As2BiP3Y6 [No. 5] was studied in PBEsol, where its calculated E_g equals 0.00 eV. A (110) slab of MoTaW2 [No. 216] (6.7 Å film) was studied in PBEsol, where its DOS within ~0.2 eV of E_F equals 1.019 states/eV per atom. Within LDA, Cd substituting for Sn in A15 Mo3Sn [Pm-3n] (1 in 8) is found to have a DOS within ~0.4 eV of E_F of 0.579 states/eV per atom. Au4Nb [No. 87] was studied in r2SCAN, where its V/N equals 17.4 Å³ per atom. A (0001) slab of Al4Co2Ir [No. 166] (12.9 Å film) was studied in rev-vdW-DF2, where its E_vac − E_F equals 4.64 eV. Ru substituting for Ir (Ru_Ir) in HfIr2Mn [No. 225] (1 in 16) was studied in r2SCAN, where its substitutional energy equals 0.31 eV. A neutral Au monovacancy (V_Au) in Au2BaGaMg [No. 119] (25-atom cell) was studied in r2SCAN, where its average outward displacement of the defect's nearest neighbors equals -0.011 Å and its largest displacement of a host atom equals 0.346 Å. Within r2SCAN, Bi substituting for Sn (Bi_Sn) in CaNi4Sn2 [No. 140] (1 in 8) is found to have a DOS within ~0.4 eV of E_F of 0.633 states/eV per atom. A (11-20) slab of GeHf4N2P [No. 187] (4.9 Å film) was studied in r2SCAN, where its DOS within ~0.2 eV of E_F equals 0.336 states/eV per atom. Neutral In on the Al site (In_Al) (next to 10 Al and 2 In) in Al8In [No. 139] (27-atom cell, Al-rich) was studied in PBEsol, where its formation enthalpy equals -0.04 eV. The (110) surface of Au4Ag [C2/m] (10.3 Å film) was studied in rMS-RPBEl, where its DOS within ~0.2 eV of E_F equals 0.270 states/eV per atom. Within HSE06, a neutral Au monovacancy (V_Au) in AuK3Sn4 [No. 59] (32-atom cell) (remark: doubtful) is found to have a net spin magnetic moment per cell of 0.000 μB and a maximum spin magnetic moment on a single atom of 0.000 μB. Sb substituting for Mo (Sb_Mo) in MoNTa [No. 129] (1 in 8) was studied in rev-vdW-DF2 (remark: doubtful: it includes the strain energy of another functional's geometry), where its substitutional energy equals 3.46 eV. Within PBEsol, the (010) surface of NbVMo3 [Cmcm] (15.6 Å film) is found to have an E_surf of 3.29 J m-2. A neutral Ge monovacancy (V_Ge) in GeSiSn2 [No. 186] (32-atom cell) was studied in r2SCAN, where its DOS within ~0.4 eV of E_F equals 0.256 states/eV per atom. In substituting for Sn (In_Sn) in AsSbSnZn [No. 9] (1 in 8) was studied in r2SCAN, where its unit-cell parameter a equals 8.609 Å, its lattice parameter b equals 8.597 Å, its unit-cell parameter c equals 7.436 Å, its average distance from the dopant site to its 4 nearest neighbors equals 2.724 Å and its per-atom volume change ΔV/V_0 equals -0.252 %. A (110) slab of CoNiTiZn [No. 216] (8.1 Å film) was studied in HSE06, where its calculated E_g equals 0.00 eV. Within PBEsol, BrClO6Tl2 [No. 160] is found to have an electron band mass of 0.85 m_0. Within r2SCAN, a neutral S monovacancy (V_S) (site 2 of 3) in S3Se3Te2Zn8 [No. 156] (48-atom cell) is found to have an average outward displacement of the defect's nearest neighbors of -0.212 Å and a largest displacement of a host atom of 0.742 Å. Within r2SCAN+D3(BJ), Ga2SSe [No. 10] is found to have a hole conductivity effective mass (directional harmonic mean) of 0.378 m_0. Within PBEsol, a neutral Au-on-Ir antisite in Sr2IrAuIn4 [Amm2] (32-atom cell, from the pure elements) is found to have a formation enthalpy of -0.65 eV. Within r2SCAN, a (11-20) slab of AgGe2La2Pd [No. 187] (6.6 Å film) is found to have a DOS within ~0.2 eV of E_F of 0.792 states/eV per atom. Hf substituting for Ti (Hf_Ti) in TiV3 [No. 225] (1 in 8) was studied in r2SCAN, where its DOS within ~0.4 eV of E_F equals 1.700 states/eV per atom. Sn substituting for Si (site 3 of 3) in Ca4Au5Si3 [Cm] (1 in 9) was studied in HSE06, where its substitutional energy equals -0.15 eV.